Compound; Space group; Theory; Result
AlCr8Nb3; R3m; r2SCAN meta-GGA; "C_abs/V of a small sphere in water (400–700 nm) 8.2 μm²/μm³; C_abs/V of a small sphere in water (700–1350 nm) 2.8 μm²/μm³"
VMnI4; P2/m; r²SCAN+U+rVV10; ΔE_f -0.81 eV atom⁻¹
Pu2AcRb3O9; P-3m1; r2SCAN meta-GGA; m_h* (ab plane) 4.5 m_0
Ti6RhS12; C2/m; r2SCAN meta-GGA; "elastic modulus c11 99.4 GPa; elastic modulus c12 27.7 GPa; elastic modulus c13 40.7 GPa; elastic modulus c22 163 GPa; elastic modulus c23 41.3 GPa; elastic modulus c33 128 GPa"
NdTl3; Pm-3m; r2SCAN meta-GGA; "interband part of Im ε(ω) at a photon energy of 0.5 eV 98; interband part of Im ε(ω) at a photon energy of 0.75 eV 57; interband part of Im ε(ω) at a photon energy of 1 eV 40; interband part of Im ε(ω) at a photon energy of 1.25 eV 33; interband part of Im ε(ω) at a photon energy of 1.5 eV 27; interband part of Im ε(ω) at a photon energy of 2 eV 19"
vanadium diselenide; R-3m; r²SCAN+rVV10; "interband part of Im ε(ω) at a photon energy of 3 eV 8.1; interband part of Im ε(ω) at a photon energy of 5 eV 7.5"
PuMgKBr6; P-31c; r²SCAN+U; "magnitude of the Mg quadrupole coupling constant 0.428 MHz; highest pure quadrupole resonance frequency of magnesium 0.125 MHz; EFG tensor eigenvalue V_zz for Br -11.0 ×10²¹ V/m²; electric field gradient asymmetry η at the bromine nucleus 0.23; magnitude of the Br quadrupole coupling constant 81.9 MHz; highest pure quadrupole resonance frequency of bromine 41.3 MHz"
Sn3Pd4LaBa2; P-4m2; r2SCAN meta-GGA; "interband part of Im ε(ω) at a photon energy of 0.5 eV 56; interband part of Im ε(ω) at a photon energy of 0.75 eV 33; interband part of Im ε(ω) at a photon energy of 1 eV 26; interband part of Im ε(ω) at a photon energy of 1.25 eV 24; interband part of Im ε(ω) at a photon energy of 1.5 eV 19; interband part of Im ε(ω) at a photon energy of 2 eV 11"
ordered Hg0.2Cd0.8Se; P3m1; r²SCAN+rVV10; atomic volume 28.5 Å^3/atom
CuGdSrSe2S; Cmcm; HSE06 hybrid DFT; computed E_gap 1.90 eV
Hf2TiAl; P4/mmm; r2SCAN meta-GGA; "reflectivity for light of wavelength 450 nm 57 %; reflectivity for light of wavelength 550 nm 59 %; reflectivity for light of wavelength 633 nm 62 %; reflectivity for light of wavelength 650 nm 62 %"
Ni3Rh3Zn; R-3; r2SCAN meta-GGA; magnetic moment per atom 0.62 μB per atom
GaIn2Sr8; C2/m; r2SCAN meta-GGA; "electron occupation of the 5s subshell per indium atom 1.6; In 5s-band center vs. E_F (occupied states) -5.07 eV; electron occupation of the 5p subshell per indium atom 3.8; In 5p-band center vs. E_F (occupied states) -0.90 eV; electron occupation of the 4s subshell per gallium atom 1.7; Ga 4s-band center vs. E_F (occupied states) -5.59 eV"
jarandolite (CaB3O7H3); -; r2SCAN meta-GGA; "shortest H–O bond length 0.97 Å; shortest B–O bond length 1.36 Å; shortest Ca–O bond length 2.37 Å"
AcCeCs2S4; P2/m; r²SCAN+rVV10; electron effective mass 1.10 m_0
CrScSr3O6; R-3c; r²SCAN+U; "EFG tensor eigenvalue V_zz for Sr 5.28 ×10²¹ V/m²; electric field gradient asymmetry η at the strontium nucleus 0.20; magnitude of the Sr quadrupole coupling constant 38.9 MHz; highest pure quadrupole resonance frequency of strontium 6.47 MHz; EFG tensor eigenvalue V_zz for Sc -6.16 ×10²¹ V/m²; electric field gradient asymmetry η at the scandium nucleus 0.00"